According to vdW-DF2, the Ti-Ta-W compound TiTaW2 (space group Imm2) (remark: without LO-TO splitting) has a highest Γ-point phonon frequency of 237 cm^-1.